DFT results

crystal; symmetry; functional; result
La6MnSb2; P-62m; r2SCAN+rVV10; DOS at EF with SOC 0.62 per eV per atom
BaRh2Bi2; P21/m, No. 11; r2SCAN+rVV10; DOS at EF with SOC 0.57 per eV per atom
HfTi3Cu2; P4mm; r2SCAN; "DOS at EF with SOC 0.45 per eV per atom; cohesive energy with SOC 4.74 eV per atom"
La8CoIr3; R-3m, No. 166; r2SCAN+rVV10; "DOS at EF with SOC 0.94 per eV per atom; cohesive energy with SOC 5.32 eV per atom"